Simulation summary

With r2SCAN+rVV10//rev-vdW-DF2, we obtain for MoO2Cl2 on Mo(321) with 5.4 preadsorbed Al atoms per nm² (1.11 nm² cell) (remark: the same calculation in rev-vdW-DF2 missed its lab check on clean surfaces; it may split as it lands; an adsorbed state may be short-lived) an adsorption energy relative to that on the clean surface (positive = destabilized) of 1.17 eV. With RPBE//rev-vdW-DF2, we obtain for CH3CH2I adsorbed on the (111) face of iridium already covered with 1.9 cyclopentadienyl ligands per square nanometer (1.61 nm² cell) (remark: the same calculation in rev-vdW-DF2 missed its lab check on clean surfaces; the layer has a lower arrangement that the search missed; the clean surface's cell may differ in width) an adsorption energy relative to that on the clean surface (positive = destabilized) of 0.32 eV. Calculations on PtF6 adsorbed on Si-terminated PtSi(011) (b < a < c) precovered with 5.1 F nm⁻² (1.58 nm² cell) with optB88-vdW//rev-vdW-DF2 (remark: the same calculation in rev-vdW-DF2 missed its lab check on clean surfaces; the surface itself rearranges; an adsorbed state may be short-lived; it may split as it lands) yield an adsorption energy relative to that on the clean surface (positive = destabilized) of 2.25 eV. Calculations on SiH3CH3 on iPr-amd-precovered Ni/Si-terminated NiSi(111) (1.3 iPr-amd/nm²) (1.54 nm² cell, iPr-amd: N,N'-diisopropylacetamidinate) with RPBE//rev-vdW-DF2 (remark: the same calculation in rev-vdW-DF2 missed its lab check on clean surfaces; an adsorbed state may be short-lived; the clean surface's cell may differ in width) yield an adsorption energy relative to that on the clean surface (positive = destabilized) of 0.13 eV.